Computed values

compound; space group; theory; mean bond length at the Ba site for 8-fold coordination [Å]
Cu₃SrBaO₅; Amm2, no. 38; r2SCAN; 2.726